Computed values

## MnPdNi2 (space group C2/m)
r²SCAN results
average DOS within approximately ±0.4 eV of the Fermi level: 0.633 states/eV per atom
spin polarization ratio near the Fermi energy: -44.50 %
frequency of the highest optical mode at Γ in the computed cell: 277.8 1/cm
maximum spin magnetic moment on a single atom: 3.866 μ_B

## Mg3ZnZr4Bi4 (space group I4mm)
HSE06 results
average DOS within approximately ±0.4 eV of the Fermi level: 0.343 states/eV per atom

## Ti<sub>2</sub>TaAl<sub>3</sub> (space group No. 10)
r2SCAN+SOC results
average DOS within approximately ±0.4 eV of the Fermi level: 0.640 states/eV per atom

## Ti<sub>2</sub>WAl (space group No. 123)
HSE06 results
average DOS within approximately ±0.4 eV of the Fermi level: 0.421 states/eV per atom